First-principles data

YMn2Si (R3m) by MACE-MPA-0 (machine-learned potential) → ΔHf -0.4 eV atom⁻¹
Nb5Se4 (I4/m) by optB88-vdW → mean density of states in a window of roughly ±0.4 eV centred on EF 0.564 states/eV per atom
ZrI2, neutral I vacancy (site 2 of 2) in a sheet, supercell of 36 atoms by LDA (remark: doubtful: the moment doesn't fit the electron count, so bands are partly filled on this k-mesh) → total magnetic moment per cell 0.869 Bohr magnetons, maximum spin magnetic moment on a single atom 0.219 Bohr magnetons
LuPd2Si2 (I4/mmm), neutral Pd vacancy, 25-atom supercell, elemental reference states by optB88-vdW (remark: doubtful: it includes the strain energy of another functional's geometry) → formation energy 1.5 eV